DFT results

Crystal; Symmetry; System; Functional; Remark; Electron affinity (EA) [eV]
Mg₂Cd₂S₃Te (112̄0); R3m; 4.2 Å thick; PBEsol; -; 3.55
InSb3Se6; P21/m; (010) surface, 8.2 Å film; PBEsol; -; 4.11
In₂Ga₂STe₅ (010); Cm; 6.2 Å thick; HISS; doubtful: the cells may differ in a second way, such as a distortion that only some of them made, so their differences needn't come from the stated change; 3.89
SrCuInS3; P21/m; (010) surface, 7.8 Å film; TASK; -; 2.33
LiBaInCl6; P312; (11-20) surface, 6.6 Å film; BEEF-vdW; -; 4.34
HfSSe; Cm; sheet, 1 layer; r2SCAN+D3(BJ); -; 4.98
InGa₃P₃As (112̄0); R3m; 4.0 Å thick; HISS; -; 3.48
SrTiF₆; -; (110) film, slab thickness of about 9 Å, indexed in the ordered cell, F atoms nearest the surface replaced with Cl; HSE06; -; 4.65